Simulation summary

crystal & case & theory & remark & result \\
\hline
an O vacancy with added NH near the interface of amorphous SiO2 on amorphous InGaZnO4 & 1.3 Å into the amorphous InGaZnO4 from interface 1 & DFT (r2SCAN) & one site in one model; one charge is only metastable; the glass itself may hold the carrier; the passivant doesn't stay bonded at the defect; includes a wider rearrangement of the stack; an unsure charge correction; the same calculation in HSE06 missed its lab check & Et − Ev (+4/+3), a-InGaZnO₄ -0.60 eV \\
O_i point defect near the interface of a-Al₂O₃ on a-InGaZnO₄ & 5.3 Å into the amorphous InGaZnO4 from interface 2, bonded to 1 Ga + 1 O + 1 Zn at charge +2, bonded to 1 Ga + 2 In at charge -2 & DFT (r2SCAN) & one site in one model; one charge is only metastable; the glass itself may hold the carrier; the defect moves or rebonds away from this site; its depth differs with its charge; the same calculation in HSE06 missed its lab check & Et − Ev (+2/+1), a-InGaZnO₄ -0.08 eV \\